Simulation summary

r2SCAN+rVV10//rev-vdW-DF2 predicts that the reaction Ru(CH2CHCHCH2)(PhEt)* + O* → Ru(CH2CHCHCH)(PhEt)* + OH* on Ru(0001) (PhEt: ethylbenzene) (remark: the same calculation in rev-vdW-DF2 missed its lab check) has a barrier height from the separately adsorbed reactants of 1.64 eV.

optB88-vdW//rev-vdW-DF2 gives *C6H6 + *O → *cyclo[CCHCHCHCHCH] + *OH on the (110) facet of Mo (remark: the same calculation in rev-vdW-DF2 missed its lab check) a barrier height from the separately adsorbed reactants of 1.56 eV.

RPBE//rev-vdW-DF2 predicts that the adsorbate reaction BF* + H* ⟶ HF* + B* on the (111) surface of rhodium has a barrier height from the separately adsorbed reactants of 2.44 eV.

optB88-vdW//rev-vdW-DF2 predicts that the reaction Ir(MeCp)(chd)* + O* → Ir(cyclo[C(CH2)CHCHCHCH])(chd)* + OH* on Ir(111) (chd: 1,3-cyclohexadiene) (remark: the same calculation in rev-vdW-DF2 missed its lab check) has a barrier height from the separately adsorbed reactants of 1.07 eV.